Crystal & Space group & System & Functional & Remark & Result \\
\hline
Ir5Ni & P4/mmm & +1% biaxial strain in the (110) plane & HSE12 & - & D(E) averaged from about 0.2 eV below to about 0.2 eV above E$_F$ 0.598 states/eV per atom; energy relative to the unstrained structure 5.557 meV atom⁻¹; ⟨σ$_∥$⟩ (tension positive) 6.404 GPa \\
cubic Nb-Fe compound Nb$_3$Fe & Fm$\bar{3}$m, no. 225 & - & MACE-MPA-0 (machine-learned potential) & - & ΔH$_f$ 0.01 eV/atom \\
monoclinic Hg1 Se1 Te2 Zn2 & Cm, no. 8 & - & HSE06 & - & ΔH$_f$ -0.55 eV/atom \\
tetragonal titanium nickel silicide TiNi$_2$Si$_2$ & I4/mmm, no. 139 & - & r2SCAN & without LO-TO splitting & maximum zone-center phonon frequency (no LO-TO splitting) 554 1/cm \\